Simulation summary

ZnSnAs₂(101) covered by In(101); r2SCAN+rVV10 with HSE06 band edges (remark: this method failed a lab check: a barrier's change between two metals on one substrate); n-type Schottky barrier height: 0.20 eV; p-type Schottky barrier height: 0.45 eV
cubic GaN(110) covered by CoAl(110); r2SCAN+rVV10 with HSE06 band edges (remark: this method failed a lab check: a barrier's change between two metals on one substrate); n-type Schottky barrier height: 0.96 eV; p-type Schottky barrier height: 2.04 eV
ScIn3 on 4H-SiC(0001); r2SCAN with HSE06 band edges (remark: this method failed its lab check); n-type Schottky barrier height: 1.04 eV; p-type Schottky barrier height: 2.10 eV
a-Si₀.₉Al₀.₁O₁.₉₅ gate dielectric on Si; r2SCAN with hybrid band edges (remark: a learned potential made the glass; this method failed its lab check); ΔE_c (Si₀.₉Al₀.₁O₁.₉₅ minus Si): 3.134 eV; ΔE_v (barrier for holes from Si into Si₀.₉Al₀.₁O₁.₉₅): 5.068 eV
FePt deposited on c-BN(110); r2SCAN with HSE06 band edges (remark: this method failed its lab check); n-type Schottky barrier height: 3.00 eV; p-type Schottky barrier height: 2.79 eV
tetragonal HfO₂(100) covered by Y₅Si₃(101̄0); r2SCAN+rVV10 with HSE06 band edges (remark: this method failed a lab check: a barrier's change between two metals on one substrate); n-type Schottky barrier height: 1.16 eV; p-type Schottky barrier height: 5.15 eV
K deposited on 4H-SiC(0001); r2SCAN with HSE06 band edges (remark: this method failed its lab check); n-type Schottky barrier height: 0.77 eV; p-type Schottky barrier height: 2.37 eV
AuPb₂ deposited on 4H-SiC(0001); r2SCAN with HSE06 band edges (remark: this method failed its lab check); n-type Schottky barrier height: 1.49 eV; p-type Schottky barrier height: 1.65 eV
Gd₂O₃(110) covered by Mo(110); r2SCAN+rVV10 with HSE06 band edges (remark: this method failed a lab check: a barrier's change between two metals on one substrate; 4f levels left out); n-type Schottky barrier height: 1.46 eV; p-type Schottky barrier height: 3.93 eV
a-Hf₀.₉Ti₀.₁O₂ gate dielectric on 4H-SiC; r2SCAN with hybrid band edges (remark: a learned potential made the glass; this method failed a lab check: barrier for electrons); ΔE_c (Hf₀.₉Ti₀.₁O₂ minus 4H-SiC): 0.662 eV
SiGe(110) covered by ZrSi₂(010); r2SCAN+rVV10 with HSE06 band edges (remark: this method failed a lab check: a barrier's change between two metals on one substrate); n-type Schottky barrier height: 0.81 eV; p-type Schottky barrier height: 0.20 eV
a-Ca₀.₇Ti₀.₃O₁.₃ gate dielectric on GaN; r2SCAN with hybrid band edges (remark: a learned potential made the glass; this method failed a lab check: barrier for electrons); ΔE_c (Ca₀.₇Ti₀.₃O₁.₃ minus GaN): 1.61 eV
NbPd3 on Cd2SeTe(001); r2SCAN with HSE06 band edges (remark: this method failed its lab check); n-type Schottky barrier height: 0.24 eV; p-type Schottky barrier height: 0.86 eV
Hf₂Ga deposited on Si(001); r2SCAN with HSE06 band edges (remark: this method failed its lab check); n-type Schottky barrier height: 0.24 eV; p-type Schottky barrier height: 0.88 eV
Pt₃In deposited on CdTe(001); r2SCAN with HSE06 band edges (remark: this method failed its lab check); n-type Schottky barrier height: 0.48 eV; p-type Schottky barrier height: 0.76 eV
ZrSi deposited on Si(001); r2SCAN with HSE06 band edges (remark: this method failed its lab check); n-type Schottky barrier height: 0.44 eV; p-type Schottky barrier height: 0.68 eV
PdSi deposited on Si(110), with Zr segregated at the interface; r2SCAN with HSE06 band edges (remark: this method failed its lab check); n-type Schottky barrier height: 0.41 eV; p-type Schottky barrier height: 0.70 eV
Re(0001)/MgGa₂O₄(001) interface; r2SCAN+rVV10 with HSE06 band edges; n-type Schottky barrier height: 1.51 eV
O as an interstitial at the interface of TiSi(010) on Si(110), 1.59×10¹⁴ per cm²; r2SCAN (remark: a nearly equal site gives another shift; an idealized interface; this method failed its lab check); electron Schottky barrier height: 0.35 eV; p-type Schottky barrier height: 0.43 eV
tellurium replacing silicon at the interface between Sc₃Si₅(112̄0) and Si(001), 1.12×10¹⁴ per cm²; HSE06 (remark: a lone dopant may differ; an idealized interface; the same calculation in r2SCAN failed its lab check); electron Schottky barrier height: 0.16 eV; p-type Schottky barrier height: 0.99 eV
Fm-3m Pd(110) on F-43m ScAuSn(110); r2SCAN+rVV10 with HSE06 band edges (remark: this method failed a lab check: a barrier's change between two metals on one substrate); n-type Schottky barrier height: 0.32 eV; p-type Schottky barrier height: -0.16 eV
GeF₂(100) covered by Ir₂Si(001); r2SCAN+rVV10 with HSE06 band edges (remark: this method failed a lab check: a barrier's change between two metals on one substrate); n-type Schottky barrier height: 3.16 eV; p-type Schottky barrier height: 1.98 eV
CoAl(110)/ZnO(101̄0) interface; r2SCAN+rVV10 with HSE06 band edges; n-type Schottky barrier height: -0.02 eV
PdGa deposited on InAlAs₂(001); r2SCAN with HSE06 band edges (remark: this method failed its lab check); n-type Schottky barrier height: 0.59 eV; p-type Schottky barrier height: 0.77 eV